DFT results

an isolated pair of neutral Br and Zr atoms (lowest electronic state found) was studied in scalar-relativistic r²SCAN, where its energy of the next electron configuration found above the lowest (1.3 Å apart) equals 0.58 eV, its energy of the next electron configuration found above the lowest (1.4 Å apart) equals 0.02 eV, its energy of the next electron configuration found above the lowest (1.5 Å apart) equals 0.14 eV, its energy of the next electron configuration found above the lowest (1.6 Å apart) equals 0.11 eV, its energy of the next electron configuration found above the lowest (1.8 Å apart) equals 0.12 eV and its energy of the next electron configuration found above the lowest (2 Å apart) equals 0.12 eV.
a two-atom system of uncharged Ti and Nb in free space (energetically most favorable electronic state identified) was studied in scalar-relativistic r²SCAN, where its energy of the next electron configuration found above the lowest (0.25 Å apart) equals 0.69 eV, its energy of the next electron configuration found above the lowest (0.45 Å apart) equals 0.77 eV, its energy of the next electron configuration found above the lowest (1 Å apart) equals 0.18 eV, its energy of the next electron configuration found above the lowest (1.1 Å apart) equals 0.51 eV, its energy of the next electron configuration found above the lowest (1.4 Å apart) equals 0.73 eV and its energy of the next electron configuration found above the lowest (1.5 Å apart) equals 0.19 eV.
a two-atom system of uncharged V and Xe in free space (energetically most favorable electronic state identified) was studied in scalar-relativistic r²SCAN, where its energy of the next electron configuration found above the lowest (1.5 Å apart) equals 0.64 eV, its energy of the next electron configuration found above the lowest (1.6 Å apart) equals 0.50 eV, its energy of the next electron configuration found above the lowest (1.8 Å apart) equals 0.44 eV, its energy of the next electron configuration found above the lowest (2 Å apart) equals 0.50 eV, its energy of the next electron configuration found above the lowest (2.2 Å apart) equals 0.45 eV and its energy of the next electron configuration found above the lowest (2.4 Å apart) equals 0.30 eV.
Within scalar-relativistic r²SCAN, a two-atom system of uncharged Al and Xe in free space (energetically most favorable electronic state identified) is found to have an energy of the next electron configuration found above the lowest (1.2 Å apart) of 0.56 eV, an energy of the next electron configuration found above the lowest (1.3 Å apart) of 0.77 eV, an energy of the next electron configuration found above the lowest (1.4 Å apart) of 0.91 eV, an energy of the next electron configuration found above the lowest (1.5 Å apart) of 0.98 eV, an energy of the next electron configuration found above the lowest (3 Å apart) of 0.84 eV and an energy of the next electron configuration found above the lowest (3.25 Å apart) of 0.55 eV.
a two-atom system of uncharged K and Cr in free space (energetically most favorable electronic state identified) was studied in scalar-relativistic r²SCAN, where its energy of the next electron configuration found above the lowest (1.3 Å apart) equals 0.32 eV, its energy of the next electron configuration found above the lowest (1.4 Å apart) equals 0.02 eV, its energy of the next electron configuration found above the lowest (1.5 Å apart) equals 0.36 eV, its energy of the next electron configuration found above the lowest (1.6 Å apart) equals 0.69 eV, its energy of the next electron configuration found above the lowest (2 Å apart) equals 0.93 eV and its energy of the next electron configuration found above the lowest (2.2 Å apart) equals 0.86 eV.
a two-atom system of uncharged O and Ru in free space (energetically most favorable electronic state identified) was studied in scalar-relativistic r²SCAN, where its energy of the next electron configuration found above the lowest (1.1 Å apart) equals 0.79 eV, its energy of the next electron configuration found above the lowest (1.2 Å apart) equals 0.41 eV, its energy of the next electron configuration found above the lowest (1.3 Å apart) equals 0.03 eV, its energy of the next electron configuration found above the lowest (1.4 Å apart) equals 0.17 eV and its energy of the next electron configuration found above the lowest (1.5 Å apart) equals 0.36 eV.
Within scalar-relativistic r²SCAN, a two-atom system of uncharged Ni and Mo in free space (energetically most favorable electronic state identified) is found to have an energy of the next electron configuration found above the lowest (1.5 Å apart) of 0.34 eV, an energy of the next electron configuration found above the lowest (1.6 Å apart) of 0.23 eV, an energy of the next electron configuration found above the lowest (1.8 Å apart) of 0.05 eV, an energy of the next electron configuration found above the lowest (2 Å apart) of 0.05 eV and an energy of the next electron configuration found above the lowest (2.2 Å apart) of 0.01 eV.
a two-atom system of uncharged Ba and Hf in free space (energetically most favorable electronic state identified) was studied in scalar-relativistic r²SCAN, where its energy of the next electron configuration found above the lowest (0.6 Å apart) equals 0.86 eV, its energy of the next electron configuration found above the lowest (0.7 Å apart) equals 0.07 eV, its energy of the next electron configuration found above the lowest (0.8 Å apart) equals 0.86 eV, its energy of the next electron configuration found above the lowest (0.9 Å apart) equals 0.87 eV, its energy of the next electron configuration found above the lowest (1 Å apart) equals 0.86 eV and its energy of the next electron configuration found above the lowest (1.1 Å apart) equals 0.84 eV.
Within scalar-relativistic r²SCAN, a two-atom system of uncharged Mo and Ag in free space (energetically most favorable electronic state identified) is found to have an energy of the next electron configuration found above the lowest (0.8 Å apart) of 0.01 eV, an energy of the next electron configuration found above the lowest (0.9 Å apart) of 0.38 eV, an energy of the next electron configuration found above the lowest (1 Å apart) of 0.20 eV, an energy of the next electron configuration found above the lowest (1.1 Å apart) of 0.31 eV, an energy of the next electron configuration found above the lowest (1.2 Å apart) of 0.03 eV and an energy of the next electron configuration found above the lowest (1.3 Å apart) of 0.01 eV.
a two-atom system of uncharged Al and W in free space (energetically most favorable electronic state identified) was studied in scalar-relativistic r²SCAN, where its energy of the next electron configuration found above the lowest (0.4 Å apart) equals 0.22 eV, its energy of the next electron configuration found above the lowest (0.45 Å apart) equals 0.73 eV, its energy of the next electron configuration found above the lowest (0.5 Å apart) equals 0.36 eV, its energy of the next electron configuration found above the lowest (0.6 Å apart) equals 0.17 eV, its energy of the next electron configuration found above the lowest (0.7 Å apart) equals 0.10 eV and its energy of the next electron configuration found above the lowest (0.8 Å apart) equals 0.29 eV.
Within scalar-relativistic r²SCAN, a two-atom system of uncharged Mn and Cd in free space (energetically most favorable electronic state identified) is found to have an energy of the next electron configuration found above the lowest (0.3 Å apart) of 0.84 eV, an energy of the next electron configuration found above the lowest (0.5 Å apart) of 0.45 eV, an energy of the next electron configuration found above the lowest (0.6 Å apart) of 0.41 eV, an energy of the next electron configuration found above the lowest (0.7 Å apart) of 0.20 eV, an energy of the next electron configuration found above the lowest (0.8 Å apart) of 0.10 eV and an energy of the next electron configuration found above the lowest (0.9 Å apart) of 0.28 eV.
a two-atom system of uncharged K and Ir in free space (energetically most favorable electronic state identified) was studied in scalar-relativistic r²SCAN, where its energy of the next electron configuration found above the lowest (0.4 Å apart) equals 0.99 eV, its energy of the next electron configuration found above the lowest (1.8 Å apart) equals 0.33 eV, its energy of the next electron configuration found above the lowest (2 Å apart) equals 0.71 eV and its energy of the next electron configuration found above the lowest (2.2 Å apart) equals 0.64 eV.
Within scalar-relativistic r²SCAN, a two-atom system of uncharged Si and As in free space (energetically most favorable electronic state identified) is found to have an energy of the next electron configuration found above the lowest (0.25 Å apart) of 0.91 eV, an energy of the next electron configuration found above the lowest (0.4 Å apart) of 0.12 eV, an energy of the next electron configuration found above the lowest (0.5 Å apart) of 0.71 eV, an energy of the next electron configuration found above the lowest (0.6 Å apart) of 0.34 eV, an energy of the next electron configuration found above the lowest (1.8 Å apart) of 0.91 eV and an energy of the next electron configuration found above the lowest (2 Å apart) of 0.22 eV.
Within scalar-relativistic r²SCAN, a two-atom system of uncharged W and Tl in free space (energetically most favorable electronic state identified) is found to have an energy of the next electron configuration found above the lowest (1.8 Å apart) of 0.33 eV, an energy of the next electron configuration found above the lowest (2 Å apart) of 0.37 eV, an energy of the next electron configuration found above the lowest (2.2 Å apart) of 0.10 eV, an energy of the next electron configuration found above the lowest (2.4 Å apart) of 0.28 eV and an energy of the next electron configuration found above the lowest (2.6 Å apart) of 0.55 eV.
Within scalar-relativistic r²SCAN, an isolated pair of neutral Fe and Rh atoms (lowest electronic state found) is found to have an energy of the next electron configuration found above the lowest (1.1 Å apart) of 0.09 eV, an energy of the next electron configuration found above the lowest (1.2 Å apart) of 0.27 eV, an energy of the next electron configuration found above the lowest (1.3 Å apart) of 0.23 eV, an energy of the next electron configuration found above the lowest (1.4 Å apart) of 0.17 eV, an energy of the next electron configuration found above the lowest (1.5 Å apart) of 0.52 eV and an energy of the next electron configuration found above the lowest (1.6 Å apart) of 0.12 eV.
a two-atom system of uncharged He and Cl in free space (energetically most favorable electronic state identified) was studied in scalar-relativistic r²SCAN, where its energy of the next electron configuration found above the lowest (2 Å apart) equals 0.56 eV, its energy of the next electron configuration found above the lowest (2.2 Å apart) equals 0.29 eV, its energy of the next electron configuration found above the lowest (2.4 Å apart) equals 0.15 eV and its energy of the next electron configuration found above the lowest (2.6 Å apart) equals 0.08 eV.